First-principles data

We ran PBEsol on CaMnNi₂P₂ (space group P3̄m1) and found that its calculated band gap Eg is 0.00 eV.
When Tl2TeO3 (space group P21/c) is calculated with DD-r2SCANH with spin-orbit coupling, the calculated band gap Eg is 3.04 eV.
When Cs₂GaAlH₆ (space group C2/m) is calculated with HSE06, the calculated band gap Eg is 1.47 eV.
We ran r2SCAN+rVV10 on zirconium dichloride (space group P3m1) and found that its calculated band gap Eg is 0.00 eV.
In experiments on Sb2Te3 (tetradymite, R-3m), the band gap is 0.3 eV (298 K). We ran r2SCAN+rVV10 on Sb2Te3 (space group I-43d) and found that its calculated band gap Eg is 1.15 eV.
When CuFe₂InTe₄ (space group I4̄2m) is calculated with HSE06, the calculated band gap Eg is 1.63 eV.
When NaAg₂SI (space group Fmm2) is calculated with HSE06, the calculated band gap Eg is 1.24 eV.
When Rb₃Au₃P₂ (space group R3̄m) is calculated with HSE06, the calculated band gap Eg is 1.81 eV.
We ran r2SCAN on Rb₂Ir₂F₁₃ (space group P1̄) and found that its calculated band gap Eg is 0.00 eV.
We ran HSE06 on Ba₂ReO₄ (space group I4/mmm) and found that its calculated band gap Eg is 2.22 eV.
We ran HSE06+D3 on PdCl2 (space group C2/m) and found that its calculated band gap Eg is 2.34 eV.
We ran HSE06 on CaMgBe₂Se₄ (space group I4̄) and found that its calculated band gap Eg is 3.40 eV.
We ran HSE06 on BaAlGeH (space group P3m1) and found that its calculated band gap Eg is 1.23 eV.
We ran r2SCAN+U on Co3V2O8 (space group R-3m) and found that its calculated band gap Eg is 2.29 eV.
We ran HSE06 on YAc₂AlO₆ (space group R3̄) and found that its calculated band gap Eg is 6.27 eV.
When CsRaBiThO₆ (space group F4̄3m) is calculated with HSE06, the calculated band gap Eg is 3.06 eV.